Calculated properties

With r²SCAN+rVV10, we obtain for a surface Ru atom (bonded to 9 Ru, and to I of the adsorbate; level with the adsorbate-free surface's top heavy atom; one of 11 alike) beside reacted SiI4 (split into Si (on Ru) and 4 × I (on Ru)) on pristine Ru(0001) (areal coverage of 0.99 per square nanometer) (remark: other products may be lower) a minimum bond distance r_min(Ru–Ru) of 2.57 Å, a longest Ru–Ru bond of 2.74 Å and a distance from surface Ru to the bonded I atom of the adsorbate of 2.76 Å.